Ca3N2 [C2/m]; r²SCAN; CBM effective mass: 0.33 m_0
La3Pd9PtB2 [P-3m1]; r²SCAN; ε″ (interband, 3 eV): 12; ε″ (interband, 5 eV): 8.4